Simulation summary

When osmium with successive overlayers of Co₂, Re₁ and Cu₂ (strain −0.8%) is calculated with Quantum ESPRESSO (ultrasoft), the Φ is 4.41 eV and the cap work of separation is 5.93 J/m².